At the r2SCAN+rVV10 level, an O atom (in O3Ru; bonded to Ru, and to 2 Si of the surface) of reacted RuO4 (split into O2Ru (on Ge and Si), O (on Si) and O (on Ge and Si)) on Si0.5Ge0.5(100), with OH on each dimer's Si and H on its Ge, on alternate sides of the row (coverage 0.82 per nm²) (remark: one random arrangement of the alloy; other products may be lower) shows a r(O-Ru) of 2.22 Å, a smallest r(O–Si) to a substrate atom of 1.69 Å, an O-Si bond length to surface (max) of 1.71 Å and a height above the topmost non-hydrogen atom of the adsorbate-free surface of -1.5 Å.